DFT results

Formula	Symmetry	System	Theory	Remark	Result
Al$_2$Ni$_2$PtRu	P4mm	(110) surface plane, 5.9 Å thick layer	HSE06	-	theoretical energy gap 0.00 eV
Ga$_2$ZnRuSc$_4$	R$\bar{3}$m	(10$\bar{1}$0) surface plane, 5.3 Å thick layer	r2SCAN	-	surface formation energy 1.62 J m-2
GdSiO	C2/m	Gd$_{\mathrm{i}}^{0}$ center, 24 atoms per supercell	PBEsol	-	displacement d$_{max}$ of the most displaced host atom 1.710 Å
ordered Hf$_{0.5}$Zr$_{0.5}$Se$_2$	P2/m	-	LDA	doubtful: the gap is so narrow that the bands may be crossed or inverted	theoretical energy gap 0.09 eV